* PtAu in Cmmm, (100) surface, 8.3 Å film: r²SCAN+SOC specific surface energy 1.95 J m-2
* W6Ta5Hf in C2/m, monoclinic, neutral vacancy on the tantalum sublattice (VTa) (site 2 of 3), vs. pure elements, 24 atoms/cell: r²SCAN+SOC (remark: doubtful: it includes the strain energy of another functional's geometry) E_form 4.94 eV
* U2N3 in P-3m1, (0001) surface, 17.0 Å film: PBEsol+SOC calculated band-gap energy 0.00 eV
* A15 Nb3Te, cadmium replacing niobium (CdNb), substitution level 1/24: PBEsol near-Fermi-level density of states (DOS, window half-width ≈ 0.4 eV) 0.600 states/eV per atom
* Co2Fe in C2/m, monoclinic, (110)-oriented surface, thickness t = 13.6 Å: HSE06 calculated band-gap energy 0.00 eV
* RhIr2 in Immm, orthorhombic, (001)-oriented surface, thickness t = 16.2 Å: r²SCAN+SOC (remark: doubtful: it includes the strain energy of another functional's geometry) specific surface energy 3.31 J m-2
* Mg4PdBi in C2/c, neutral Bi vacancy, 24-atom cell: PBEsol near-Fermi-level density of states (DOS, window half-width ≈ 0.4 eV) 0.376 states/eV per atom
* HfZrN2O in I4mm, neutral Zr vacancy, 25-atom cell: r²SCAN+D3(BJ) calculated max. energy gap near EF 1.846 eV, calculated gap between the highest occupied and lowest unoccupied levels 0.000 eV